First-principles data

compound  space group  case  experimental value  method  remark  result
InVC2  R3m  (11-20) surface, 6.8 Å film  -  DFT (PBEsol)  -  surface energy γ 1.67 J/m2
ordered Ge2.5Si0.5N4  No. 82  antimony-for-germanium substitution (site 1 of 2), 1 in 10  -  DFT (PBEsol)  -  substitutional energy 3.25 eV
Hf3 S5 Se1  No. 8  two-dimensional (2D) nanosheet, 2 layers  -  DFT-LDA  -  EA 5.45 eV
ordered ZnS0.4Se0.2Te0.4  No. 44  (010) surface plane, 6.2 Å film  -  PET-OMat-S+D3(BJ) (machine-learned potential)  -  surface energy γ 0.54 J/m2
indium sesquioxide  No. 12  (100) surface plane, 19.3 Å film  In2O3 (Ia-3): electron affinity = 4.45 eV  PBE0+D3(BJ)  -  EA 4.87 eV
Ge2 O6 Sn1  No. 5  -  -  DFT (PBE)  -  V/N 21.6 Å³ per atom
HfNbC2  P-6m2  (11-20) surface, 4.8 Å film  -  r2SCAN meta-GGA  -  surface energy γ 3.46 J/m2
ordered Mg0.5Cd0.25Zn0.25Te  No. 8  neutral tellurium monovacancy (next to 3 Mg and 1 Zn), 32-atom cell, from the pure elements  -  AM05  doubtful: it includes the strain energy of another functional's geometry  formation enthalpy 3.44 eV
Co6 Fe1 Pt7  No. 123  lead-for-platinum substitution (site 3 of 4), 14.3% Pb  -  AM05  -  DOS near EF (about ±0.4 eV) 1.274 states/eV per atom; spin polarization near the Fermi level -65.40 %; total spin moment per cell 16.75 μB; largest atomic spin magnetic moment 3.005 μB
Au1 K1 S1  No. 63  (100) surface plane, 6.3 Å film  -  r2SCAN+D4  -  EA 2.22 eV
beta-antimony(III,V) oxide  No. 15  germanium-for-antimony substitution (4-fold site), 1 in 12  -  DFT (PBEsol)  doubtful  largest atomic spin magnetic moment 0.126 μB
Ga2 Y1  No. 191  neutral gallium monovacancy, 24-atom cell  -  DFT-LDA  -  DOS near EF (about ±0.4 eV) 0.558 states/eV per atom
Cd1 Na2 O4 Si1  No. 20  neutral interstitial helium atom, 32-atom cell, from the pure elements  -  MACE-MPA-0 (machine-learned potential)  -  formation enthalpy 0.26 eV
Ga2SeS  P3m1  As substituting for Se (site 2 of 2), 1 in 8  -  PBE+D3(BJ)  -  length of lattice vector a 3.721 Å; c 15.21 Å; doped-site bond distance d_avg, averaged over the 3 nearest neighbours 2.403 Å; relative change in volume per atom -1.188 %
ordered Mg0.2Cd0.4Zn0.4S  No. 160  selenium-for-sulfur substitution (site 2 of 5), 1 in 20  -  SevenNet-l3i5 (machine-learned potential)  -  substitutional energy 0.39 eV
H4 Ti1 V2  No. 88  -  -  PET-MAD-S 1.6 (machine-learned potential)  -  GH 47.61 GPa; Hill-averaged Young's modulus 128.7 GPa; C11 253.2 GPa; C12 111.0 GPa; C13 93.55 GPa; C33 207.9 GPa